DFT results

HSE06 predicts that Mn3Co3Ni2 [Immm] (+2% biaxial strain in the (100) plane) has a calculated band gap of 0.00 eV. PBEsol gives HgMg3Se8Zn4 [P3m1] (biaxial ε_∥ = -1%, (0001) plane) a calculated band gap of 0.51 eV. HSE12 predicts that Cu2ZnGeS2Te2 [C2] has a calculated band gap of 1.35 eV. r2SCAN gives GeO8ScSiTa [I-4m2] (+2.4% equibiaxial strain in (001), other strain components zero) a calculated band gap of 4.04 eV. HSE06 gives Y4PdGa3 [Imm2] a calculated band gap of 0.00 eV. PBEsol+DMFT gives AlFe14Sn [Cmmm] (biaxial ε_∥ = -2%, (010) plane) a calculated band gap of 0.00 eV. HSE06 predicts that V2Se3 [P-31c] (on the lattice of Cr2Se3) has a calculated band gap of 0.00 eV. r2SCAN predicts that Ba2Al3GaO8 [P3] has a calculated band gap of 4.34 eV.